Formula & Space group & System & Functional & Remark & Result \\
\hline
Zr$_3$C$_2$(11$\bar{2}$0) & R$\bar{3}$m, no. 166 & film thickness 5.0 Å & HSE06 & - & N(E) within ~0.2 eV of E$_F$ 0.527 states/eV per atom \\
Sc$_3$PdAg$_2$ & P4/mmm, no. 123 & - & PBEsol & - & minimum optical phonon frequency ω$_{min}$ at the Γ point (imaginary modes negative) 75.57 cm-1 \\
Ca$_2$Pd$_6$As$_3$ & P31m, no. 157 & Sc atom occupying a Ca lattice site, on 1 of 6 sublattice sites & r2SCAN+SOC & - & N(E) within ~0.4 eV of E$_F$ 0.338 states/eV per atom \\
Ta$_4$PtNi(101) & P4/mcc, no. 124 & film thickness 3.9 Å & WC & doubtful: it includes the strain energy of another functional's geometry & surface formation energy 3.00 J m-2 \\
Ge$_2$SbTe$_4$ & P$\bar{1}$, no. 2 & I atom occupying a Te lattice site (5-fold site), on 1 of 20 sublattice sites & PBEsol & - & N(E) within ~0.4 eV of E$_F$ 0.344 states/eV per atom \\
NbO & Pm$\bar{3}$m, no. 221 & Sc atom occupying a Nb lattice site, on 1 of 12 sublattice sites & r2SCAN & - & cell parameter a 4.222 angstrom; average of the 4 shortest interatomic distances from the doping site 2.136 angstrom; change in average atomic volume 0.365 % \\
RhCo$_2$Ni & P4mm, no. 99 & neutral Rh antisite on the Co site (next to 8 Co and 4 Ni), 32 atoms per supercell, pure elements as reference & r2SCAN & - & defect formation enthalpy ΔH$_f$ 0.00 eV \\
Ga$_2$PAs & - & (010)-cut slab, film thickness ca. 14 Å, Miller–Bravais indices {11-20} in the hexagonal parent, Sb substitution at the outermost As positions & OFR2 & - & calculated minimum direct band gap 0.894 eV \\
Mg$_2$IrSi$_2$(100) & P4/mbm, no. 127 & film thickness 15.5 Å & HSE12s+SOC & - & calculated E$_g$ 0.00 eV \\
ErAgW$_2$O$_8$ & C2/m, no. 12 & - & r2SCAN0 & - & calculated ε(lowest unoccupied) − ε(highest occupied) 5.430 eV; max. atomic spin moment m$_s$ 2.984 μ_B \\
Ga$_6$AlAs$_4$Sb$_3$ & Cm, no. 8 & neutral Ga antisite on the As site (site 1 of 4), 42 atoms per supercell, pure elements as reference & HSE06 & doubtful: it includes the strain energy of another functional's geometry & defect formation enthalpy ΔH$_f$ 2.33 eV \\
HgSb2SeSCl2 & Cm & - & PBEsol & - & crystal density 5.530 g/cm^3; mean nearest-neighbour (NN) spacing 2.740 angstrom; cell parameter a 13.98 angstrom; unit-cell edge length b 3.880 angstrom; cell parameter along the c axis 7.306 angstrom; β angle of the conventional unit cell 108.5 deg \\
Ga13CN & R3m & - & PET-OMat-S (machine-learned potential) & doubtful: the cell and its end members may not have kept one structure & ΔE$_{mix}$ vs. R$\bar{3}$m Ga$_{13}$C$_2$ and R$\bar{3}$m Ga$_{13}$N$_2$ -2.600 meV/atom \\
HfSnPtSe$_6$ & - & neutral Hf antisite on the Sn site in a sheet, 36-atom simulation cell & HSE06 & - & calculated widest DOS gap near the Fermi level E$_F$ 1.579 eV; calculated ε(lowest unoccupied) − ε(highest occupied) 1.579 eV \\
SrPdSb & I4$_1$md, no. 109 & - & PBEsol & - & N(E) within ~0.4 eV of E$_F$ 0.442 states/eV per atom \\
Sc$_4$IrCu$_2$Al & R$\bar{3}$m, no. 166 & - & PBEsol & - & calculated E$_g$ 0.00 eV \\